substitutional F at the O site in a-InGaZnO with In:Ga:Zn = 1:1:2, site-averaged by HSE06 (relaxed in HSE06) (remark: a learned potential made the glass; not checked against measurements) => reaction energy of filling the O vacancy (negative if favourable) (from ½F2, charge 0 when empty and +1 when filled, Fermi level at the conduction band minimum) -4.00 eV, reaction energy of filling the O vacancy (negative if favourable) (from ½F2, charge +2 when empty and +1 when filled, Fermi level at the conduction band minimum) -4.54 eV
substitutional N at the O site in a-InGaZnO with In:Ga:Zn = 2:1:2, O site with Zn–O = 1.97 Å and In–O = 2.04, 2.09 Å before defect formation by DD-PBE0 (remark: a learned potential made the glass; not checked against measurements, and a related check on crystals missed; one site in one model) => reaction energy of filling the O vacancy (negative if favourable) (from ½N2, charge 0 when empty and -1 when filled, Fermi level at the conduction band minimum) 0.83 eV, reaction energy of filling the O vacancy (negative if favourable) (from ½N2, charge +2 when empty and -1 when filled, Fermi level at the conduction band minimum) -0.19 eV
N_O in a-InGaZnO₄, O site with bonds of 1.86 Å to Ga, 2.17 Å to In, and 2.18 and 2.19 Å to Zn before substitution by HSE06 (remark: a learned potential made the glass; not checked against measurements, and a related check on crystals missed; one site in one model) => reaction energy of filling the O vacancy (negative if favourable) (from ½N2, charge 0 when empty and -1 when filled, Fermi level at the conduction band minimum) 0.27 eV, reaction energy of filling the O vacancy (negative if favourable) (from ½N2, charge +2 when empty and -1 when filled, Fermi level at the conduction band minimum) 0.21 eV
F on O's site in amorphous In-Ga-Zn oxide (In:Ga:Zn = 2:3:1), mean over sites by HSE06 (relaxed in HSE06) (remark: a learned potential made the glass; not checked against measurements) => reaction energy of filling the O vacancy (negative if favourable) (from ½F2, charge 0 when empty and +1 when filled, Fermi level at the conduction band minimum) -4.07 eV, reaction energy of filling the O vacancy (negative if favourable) (from ½F2, charge +2 when empty and +1 when filled, Fermi level at the conduction band minimum) -4.52 eV
N on O's site in amorphous In-Ga oxide (In:Ga = 3:1), at an O site originally bonded to In at 2.06 Å, In at 2.07 Å, In at 2.10 Å by DD-PBE0 (remark: a learned potential made the glass; not checked against measurements, and a related check on crystals missed; one site in one model) => reaction energy of filling the O vacancy (negative if favourable) (from ½N2, charge 0 when empty and -1 when filled, Fermi level at the conduction band minimum) 1.38 eV, reaction energy of filling the O vacancy (negative if favourable) (from ½N2, charge +2 when empty and -1 when filled, Fermi level at the conduction band minimum) 1.40 eV
fluorine substituting for oxygen in amorphous gallium zinc oxide with Ga:Zn = 1:2, original O-site coordination: 1 Ga + 3 Zn at 1.89, 1.96, 2.01 and 2.02 Å, respectively by r²SCAN (remark: a learned potential made the glass; not checked against measurements; one site in one model) => reaction energy of filling the O vacancy (negative if favourable) (from ½F2, charge 0 when empty and +1 when filled, Fermi level at the conduction band minimum) -4.75 eV, reaction energy of filling the O vacancy (negative if favourable) (from ½F2, charge +2 when empty and +1 when filled, Fermi level at the conduction band minimum) -4.70 eV
F_O in a-Ga₂O₃, in place of an O atom that had three Ga nearest neighbors at 1.83, 1.90 and 1.93 Å by r²SCAN (remark: a learned potential made the glass; not checked against measurements; one site in one model) => reaction energy of filling the O vacancy (negative if favourable) (from ½F2, charge 0 when empty and +1 when filled, Fermi level at the conduction band minimum) -4.11 eV, reaction energy of filling the O vacancy (negative if favourable) (from ½F2, charge +2 when empty and +1 when filled, Fermi level at the conduction band minimum) -5.63 eV
substitutional Cl at the O site in a-InGaZnO with In:Ga:Zn = 1:4:1, parent site O, CN = 3: Ga (1.91 Å), Zn (1.92 Å), In (2.44 Å) by r²SCAN (remark: a learned potential made the glass; not checked against measurements; one site in one model) => reaction energy of filling the O vacancy (negative if favourable) (from ½Cl2, charge 0 when empty and +1 when filled, Fermi level at the conduction band minimum) -2.77 eV, reaction energy of filling the O vacancy (negative if favourable) (from ½Cl2, charge +2 when empty and +1 when filled, Fermi level at the conduction band minimum) -2.13 eV
substitutional N at the O site in a-InGaZnO with In:Ga:Zn = 1:2:1, O site originally coordinated by Zn (1.99 Å), two In (2.16 and 2.23 Å) and Ga (2.18 Å) by HSE06 (remark: a learned potential made the glass; not checked against measurements, and a related check on crystals missed; one site in one model) => reaction energy of filling the O vacancy (negative if favourable) (from ½N2, charge 0 when empty and -1 when filled, Fermi level at the conduction band minimum) 0.38 eV, reaction energy of filling the O vacancy (negative if favourable) (from ½N2, charge +2 when empty and -1 when filled, Fermi level at the conduction band minimum) -0.41 eV
F on O's site in amorphous In-Ga-Zn oxide (In:Ga:Zn = 3:2:1), at an O site originally bonded to Ga at 1.86 Å, Ga at 1.95 Å, In at 2.15 Å by HSE06 (relaxed in HSE06) (remark: a learned potential made the glass; not checked against measurements; one site in one model; includes a lasting rearrangement of the glass) => reaction energy of filling the O vacancy (negative if favourable) (from ½F2, charge 0 when empty and +1 when filled, Fermi level at the conduction band minimum) -5.02 eV, reaction energy of filling the O vacancy (negative if favourable) (from ½F2, charge +2 when empty and +1 when filled, Fermi level at the conduction band minimum) -4.50 eV
nitrogen substituting for oxygen in amorphous gallium zinc oxide with Ga:Zn = 1:5, at an O position whose bonds to Zn were 1.93, 1.95, 1.95 and 2.02 Å long before the defect was created by HISS (remark: a learned potential made the glass; not checked against measurements, and a related check on crystals missed; one site in one model) => reaction energy of filling the O vacancy (negative if favourable) (from ½N2, charge 0 when empty and -1 when filled, Fermi level at the conduction band minimum) -0.79 eV, reaction energy of filling the O vacancy (negative if favourable) (from ½N2, charge +2 when empty and -1 when filled, Fermi level at the conduction band minimum) -3.49 eV
substitutional F at the O site in a-InGaZnO with In:Ga:Zn = 1:3:6, O site, original bond lengths Ga–O 1.85 Å, Zn–O 1.96 and 2.05 Å, In–O 2.63 Å by HISS (remark: a learned potential made the glass; not checked against measurements; one site in one model) => reaction energy of filling the O vacancy (negative if favourable) (from ½F2, charge 0 when empty and +1 when filled, Fermi level at the conduction band minimum) -4.25 eV, reaction energy of filling the O vacancy (negative if favourable) (from ½F2, charge +2 when empty and +1 when filled, Fermi level at the conduction band minimum) -4.77 eV
substitutional Cl at the O site in a-InGaZnO with In:Ga:Zn = 3:1:1, site-averaged by HSE06 (remark: a learned potential made the glass; not checked against measurements) => reaction energy of filling the O vacancy (negative if favourable) (from ½Cl2, charge 0 when empty and +1 when filled, Fermi level at the conduction band minimum) -1.91 eV, reaction energy of filling the O vacancy (negative if favourable) (from ½Cl2, charge +2 when empty and +1 when filled, Fermi level at the conduction band minimum) -1.53 eV
chlorine substituting for oxygen in amorphous indium gallium oxide with In:Ga = 1:1, site-averaged by HISS (remark: a learned potential made the glass; not checked against measurements) => reaction energy of filling the O vacancy (negative if favourable) (from ½Cl2, charge +2 when empty and +1 when filled, Fermi level at the conduction band minimum) -2.49 eV
fluorine substituting for oxygen in amorphous indium gallium oxide with In:Ga = 1:2, O site with Ga–O = 1.78 Å and In–O = 2.05, 2.12 Å before defect formation by HSE06 (relaxed in HSE06) (remark: a learned potential made the glass; not checked against measurements; one site in one model) => reaction energy of filling the O vacancy (negative if favourable) (from ½F2, charge 0 when empty and +1 when filled, Fermi level at the conduction band minimum) -3.83 eV, reaction energy of filling the O vacancy (negative if favourable) (from ½F2, charge +2 when empty and +1 when filled, Fermi level at the conduction band minimum) -5.49 eV
substitutional N at the O site in a-InGaZnO with In:Ga:Zn = 5:1:3, O site, first shell in the undefected cell: 2 Zn at 1.91, 1.98 Å + 2 In at 2.16, 2.23 Å by HSE06 (remark: a learned potential made the glass; not checked against measurements, and a related check on crystals missed; one site in one model) => reaction energy of filling the O vacancy (negative if favourable) (from ½N2, charge 0 when empty and -1 when filled, Fermi level at the conduction band minimum) 0.00 eV, reaction energy of filling the O vacancy (negative if favourable) (from ½N2, charge +2 when empty and -1 when filled, Fermi level at the conduction band minimum) 0.66 eV